Calculated properties

Crystal; Symmetry; System; Functional; Remark; Result
tetragonal V5GaAl2; I4/mmm; -; PBEsol; doubtful: the cell is unstable against strain in DFT; "single-crystal elastic constant C11 171.6 GPa; single-crystal elastic constant C12 207.2 GPa; single-crystal elastic constant C13 122.4 GPa; single-crystal elastic constant C33 267.9 GPa; single-crystal elastic constant C44 97.13 GPa"
orthorhombic IrIn2BiO8; Cmmm; neutral interstitial O, 24 atoms per supercell; r2SCANh; "not the ground state; doubtful"; computed width of the largest electronic gap close to E_F 1.200 eV
trigonal La2GeI2; P-3m1; two-dimensional (2D) nanosheet, 2 monolayers; PBEsol+D3; -; E_vac − E_VBM 4.84 eV
rhombohedral MgNi2In4; R-3m; -; LDA; doubtful: it includes the strain energy of another functional's geometry; formation energy from the elements -0.13 eV atom⁻¹
monoclinic Cu11Sb3; Pm; substitutional Co impurity at the Cu site (site 6 of 6), substitution level 1/22; PBEsol; -; ΔE_sub 0.47 eV
orthorhombic LaCeCuO4; Cmcm; -; PBEsol; -; Ce–neighbour distance averaged over the 4 closest atoms 2.284 Å
monoclinic ordered HgSe0.25S0.75; Pm; -; r2SCAN+D3(BJ); doubtful: the cell and its end members may not have kept one structure; alloy formation enthalpy from the Pnma parent compounds HgS and HgSe 3.802 meV atom⁻¹
monoclinic InGa5P2As4; Cm; neutral In-on-Ga antisite (site 2 of 5), 36 atoms per supercell; B3PW91; -; "computed width of the largest electronic gap close to E_F 1.803 eV; computed highest occupied to lowest unoccupied eigenvalue gap 1.803 eV"
orthorhombic Sr2Rh4BiSb3; C222; -; optB86b-vdW; -; near-Fermi-level density of states (DOS, window half-width ≈ 0.4 eV) 0.664 states/eV per atom
(10-10)-oriented trigonal Ba2Rh surface; P-3m1; thickness t = 15.4 Å; PBEsol; -; computed energy gap 0.00 eV
wolframite InTaO4; -; substitutional Zn impurity at the Ta site, substitution level 1/4; HSE06; -; "computed width of the largest electronic gap close to E_F 2.767 eV; computed highest occupied to lowest unoccupied eigenvalue gap 0.638 eV; total spin moment m_s of the cell 3 μ_B; largest local magnetic moment (spin contribution) 0.873 μ_B"
tetragonal Mg3Sc2Au2Zn; P-4m2; neutral Sc monovacancy, 32 atoms per supercell, pure elements as reference; PBEsol; -; ΔE_f 1.14 eV
triclinic La2Y3ScTe6; P-1; neutral La monovacancy, 36 atoms per supercell, pure elements as reference; HSE06; doubtful: it includes the strain energy of another functional's geometry; ΔE_f 0.98 eV
orthorhombic V3Pd6Cu2Ag; Cmmm; -; LDA; doubtful: it includes the strain energy of another functional's geometry; formation energy from the elements -0.17 eV atom⁻¹
Y2CF2; -; (11-20) thin film, slab thickness of about 7 Å, indexed in the ordered cell, Y atoms nearest the surface replaced with Sc; r2SCAN; -; E_vac − E_CBM 1.99 eV
monoclinic MnCo2Ni12; C2/m; -; r2SCAN; -; cell volume per atom 10.7 Å³/atom